Computed values

r2SCAN+rVV10 gives 3R-MoSe2 (R3m) a number of electrons in occupied 4d states per Mo atom of 5.2, a molybdenum 4d band centre (filled states only, valence band top at zero) of -3.02 eV, a number of electrons in occupied 4p states per Se atom of 4.2 and a selenium 4p band centre (filled states only, valence band top at zero) of -3.55 eV. HSE06 gives Sr2CrCl6 (#14) a theoretical bandgap energy of 3.3 eV. r²SCAN gives Sr2Ag3Zn4Ga (#115) a cell volume per atom of 21 Å3/atom. r2SCAN shifted to the HSE06 gap gives CaZnTi2O6 (#15) an optical absorption edge at 1 μm⁻¹ (direct transitions only) of 5.18 eV, a theoretical E_onset − Eg of 0.03 eV, an optical absorption edge at 10 μm⁻¹ (direct transitions only) of 5.54 eV, a direct-transition absorption coefficient α(589 nm) of 0.00 per μm and a η_max of an ideal 0.5 μm thick solar cell (direct transitions only) of 0.0 %.